Simulation summary

ordered Si0.5Ge0.5C [P-4m2] by DFT (r2SCAN) -> density 4.665 g/cm³, mean distance to the nearest neighbour 1.915 Å, mean distance from Si to its 4 nearest neighbours 1.896 Å, mean distance from Ge to its 4 nearest neighbours 1.969 Å
AlRu [P4mm] by DFT (r2SCAN) -> density 7.885 g/cm³, mean distance to the nearest neighbour 2.540 Å, lattice constant a 3.020 Å, lattice constant c 11.82 Å, mean distance from the Ru site to its 12 nearest neighbours 2.733 Å; vs lab value: AlRu (CsCl type (B2), Pm-3m): density = 7.87 g/cm³ (theoretical density)